Calculated properties

| crystal | space group | experiment | theory | result |
|---|---|---|---|---|
| NbIrPb | F-43m | - | LDA | Poisson's ratio ν_H in the Hill approximation 0.353; isotropic aggregate V_P 4.401 km s⁻¹; v_t (polycrystal) 2.096 km s⁻¹; elastic Debye temperature θ_D 259.3 K |
| WNi3 | Pm-3n | - | HSE | Poisson's ratio ν_H in the Hill approximation 0.369 |
| Au3Ge | No. 221 | - | GGA-PBEsol | Poisson's ratio ν_H in the Hill approximation 0.469; isotropic aggregate V_P 3.060 km s⁻¹; v_t (polycrystal) 0.742 km s⁻¹; elastic Debye temperature θ_D 97.59 K |
| Hf3C2N | No. 139 | - | GGA-PBEsol | Poisson's ratio ν_H in the Hill approximation 0.192; isotropic aggregate V_P 6.332 km s⁻¹; v_t (polycrystal) 3.908 km s⁻¹; elastic Debye temperature θ_D 561.2 K |
| rock-salt SnSe | - | SnSe (Pnma): Poisson's ratio = 0.37 (ultrasonic pulse echo), transverse speed of sound = 1250 m/s (ultrasonic pulse echo); SnSe (phase not stated): Debye temperature = 210 K (80 K); SnSe (α, Pnma): longitudinal speed of sound = 2717 m/s, or 2.717 km/s | GGA-PBEsol | Poisson's ratio ν_H in the Hill approximation 0.259; isotropic aggregate V_P 3.959 km s⁻¹; v_t (polycrystal) 2.259 km s⁻¹; elastic Debye temperature θ_D 251.1 K |
| rock-salt BaO | - | Poisson's ratio = 0.287 (rock salt, 296 K, adiabatic, Hill average of single-crystal constants, ultrasonic pulse), longitudinal speed of sound = 4.489 km/s (rock salt, 280 K, adiabatic, Hill average of single-crystal constants, ultrasonic pulse), transverse speed of sound = 2.436 km/s (rock salt, single crystal, 298 K, Hill average from single-crystal constants, ultrasonic pulse), Debye temperature = 297 K (rock salt, 296 K, from elastic constants, Hill average of single-crystal constants) | GGA-PBEsol | Poisson's ratio ν_H in the Hill approximation 0.293; isotropic aggregate V_P 4.566 km s⁻¹; v_t (polycrystal) 2.473 km s⁻¹; elastic Debye temperature θ_D 299.3 K |
| V2Rh | Fd-3m | - | GGA-PBEsol | Poisson's ratio ν_H in the Hill approximation 0.319; isotropic aggregate V_P 6.315 km s⁻¹; v_t (polycrystal) 3.253 km s⁻¹; elastic Debye temperature θ_D 462.1 K |
| ScHfAl4 | No. 216 | - | HSE | Poisson's ratio ν_H in the Hill approximation 0.168; isotropic aggregate V_P 6.694 km s⁻¹; v_t (polycrystal) 4.229 km s⁻¹; elastic Debye temperature θ_D 533.0 K |
| CaTiIrIn | F-43m | - | N12 | Poisson's ratio ν_H in the Hill approximation 0.344; isotropic aggregate V_P 4.374 km s⁻¹; v_t (polycrystal) 2.132 km s⁻¹; elastic Debye temperature θ_D 272.6 K |
| double perovskite Ba2MgTeO6 | - | - | LDA | Poisson's ratio ν_H in the Hill approximation 0.239; isotropic aggregate V_P 6.125 km s⁻¹; v_t (polycrystal) 3.588 km s⁻¹; elastic Debye temperature θ_D 505.1 K |
| ZnAl3 | No. 65 | - | GGA-PBEsol | Poisson's ratio ν_H in the Hill approximation 0.329; isotropic aggregate V_P 5.700 km s⁻¹; v_t (polycrystal) 2.876 km s⁻¹; elastic Debye temperature θ_D 383.0 K |
| VRuBi | No. 216 | - | GGA-PBEsol | Poisson's ratio ν_H in the Hill approximation 0.425; isotropic aggregate V_P 4.267 km s⁻¹; v_t (polycrystal) 1.541 km s⁻¹; elastic Debye temperature θ_D 195.5 K |
| sperrylite (PtAs2) | - | Debye temperature = 325 K (approximate) | GGA-PBEsol | Poisson's ratio ν_H in the Hill approximation 0.255; isotropic aggregate V_P 5.098 km s⁻¹; v_t (polycrystal) 2.924 km s⁻¹; elastic Debye temperature θ_D 370.0 K |
| Y6AlGaC2 | No. 225 | - | MACE-MPA-0 (machine-learned potential) | Poisson's ratio ν_H in the Hill approximation 0.200; isotropic aggregate V_P 5.897 km s⁻¹; v_t (polycrystal) 3.610 km s⁻¹; elastic Debye temperature θ_D 418.0 K |
| Ta3Cu | No. 223 | - | LDA | Poisson's ratio ν_H in the Hill approximation 0.322; isotropic aggregate V_P 4.552 km s⁻¹; v_t (polycrystal) 2.331 km s⁻¹; elastic Debye temperature θ_D 309.5 K |
| LaScNi2 | No. 38 | - | GGA-PBEsol | Poisson's ratio ν_H in the Hill approximation 0.344; isotropic aggregate V_P 4.131 km s⁻¹; v_t (polycrystal) 2.016 km s⁻¹; elastic Debye temperature θ_D 254.2 K |